Computed values

Calculations on Ni4Co3V9B18N18Cl32 (P3m1) with r²SCAN+rVV10 yield an E_form of -1.42 eV per atom.